Computed values

* rutile tin dioxide, Hg substituting for Sn, charge -2, atom: Sn with 6 O at 1.98 to 2.09 Å, 3.2 Å from the defect: PBEsol ΔSCF on r2SCAN geometries (remark: such values missed their lab check, which had only other elements) change in tin 3d binding energy from its perfect-crystal value -0.99 eV
* c-silicon, F-Sn pair (F_i–Sn_Si), charge -1, atom: Sn with 4 Si at 2.55 to 2.61 Å, part of the defect: HSE06 ΔSCF on r2SCAN geometries (remark: such values missed their lab check, which had only other elements; one k-point can split like atoms by about 0.3 eV) ΔEB(Sn 3d) relative to Sn_Si (q = 0) -0.62 eV
* α-quartz SiO2 (P3221), Sn on Si's site next to interstitial O, charge 0, atom: Sn with 5 O at 1.92 to 2.39 Å, part of the defect: PBEsol ΔSCF on r2SCAN geometries (remark: such values missed their lab check, which had only other elements) ΔEB(Sn 3d) relative to Sn_Si (q = 0) 0.00 eV
* wurtzite zinc oxide, Sn-S pair (Sn_Zn–S_O), charge +2, atom: Sn with 4 O at 2.00 to 2.15 Å and 1 S at 2.41 Å, part of the defect: PBEsol ΔSCF on r2SCAN geometries (remark: such values missed their lab check, which had only other elements) ΔEB(Sn 3d) relative to Sn_Zn (q = +2) -0.42 eV